According to PBEsol, Sb on Al's site in NiAl in Pm-3m (remark: not checked against measurements) has a formation energy relative to that of Sb's most stable site (extreme Ni-rich limit, where a native defect costs no energy) of 0.00 eV, a formation energy relative to that of Sb's most stable site (extreme Al-rich limit, where a native defect costs no energy) of 0.00 eV and a formation energy relative to that of Sb's most stable site (chemical potentials midway between their two extremes) of 0.00 eV.